Calculated properties

HSE06 hybrid DFT gives ordered In0.5Al0.5P0.75Sb0.25 (R3m) (+1% biaxial strain in the (11-20) plane) a lattice constant a of 4.168 Å, a lattice constant c of 40.98 Å, a density of 4.058 g/cm³, a mean distance to the nearest neighbour of 2.474 Å, a shortest distance from P to its first shell of neighbours of 2.374 Å and a longest distance from P to its first shell of neighbours of 2.566 Å. HSE06 hybrid DFT predicts that KTaAs2 (I-42d) has a lattice constant a of 7.121 Å, a lattice constant c of 10.77 Å, a density of 4.499 g/cm³, a mean distance to the nearest neighbour of 2.682 Å, a shortest distance from K to its first shell of neighbours of 3.404 Å and a longest distance from K to its first shell of neighbours of 3.404 Å. r2SCAN meta-GGA gives Cd3Hg2S4Te (Imm2) (-1.5% biaxial strain in the (100) plane) a lattice constant a of 4.224 Å, a lattice constant b of 4.357 Å, a lattice constant c of 29.32 Å, a density of 6.119 g/cm³, a mean distance to the nearest neighbour of 2.576 Å and a shortest distance from Hg to its first shell of neighbours of 2.565 Å. HSE06 hybrid DFT predicts that CuGaSeTe (I212121) has a lattice constant a of 5.845 Å, a lattice constant b of 5.893 Å, a lattice constant c of 11.55 Å, a density of 5.675 g/cm³, a mean distance to the nearest neighbour of 2.494 Å and a mean distance from Te to its 4 nearest neighbours of 2.593 Å.